Formula; Case; Functional; Ru-Cl bond length in the transition state (breaking bond) [Å]; TS imaginary mode frequency with a frozen slab (absolute value) [cm⁻¹]; net Bader charge of the adsorbate at the transition state [e]; ZPE(TS) − ZPE(reactant state) [eV]
reaction RuCl* → Ru* + Cl* on Al-terminated RuAl(100) precovered with 5.6 CH3 per nm²; supercell area of 1.07 nm²; rev-vdW-DF2; 3.11; 46; -1.77; -0.01